DFT results

monoclinic BaPd8P2 (space group C2/m), neutral point defect V(Pd) (site 3 of 4), 33-atom cell by rev-vdW-DF2 -> density of states within about 0.4 eV of the Fermi energy 0.448 states/eV per atom
NiAs-type AuSn, point defect Na(Sn), 1 in 16 by r2SCAN+SOC -> density of states within about 0.4 eV of the Fermi energy 0.320 states/eV per atom
triclinic AuCu5Sn4 (space group P1) by HSE06 -> density of states within about 0.4 eV of the Fermi energy 0.256 states/eV per atom
tetragonal LaPdSi (space group I41md) by HSE06 -> density of states within about 0.4 eV of the Fermi energy 0.488 states/eV per atom
tetragonal Ta3Mo3C4 (space group P4mm) by PBEsol -> density of states within about 0.4 eV of the Fermi energy 0.511 states/eV per atom
orthorhombic BaMg2PtAg (space group Fmm2) by PBEsol -> density of states within about 0.4 eV of the Fermi energy 0.441 states/eV per atom
Zr4Ti2NbN7 (space group R-3m), C substituting for N (site 3 of 4), 14.3% C by PBEsol -> density of states within about 0.4 eV of the Fermi energy 0.361 states/eV per atom
orthorhombic tungsten monoboride, point defect P(B), 7.14% P by r2SCAN+SOC -> density of states within about 0.4 eV of the Fermi energy 0.361 states/eV per atom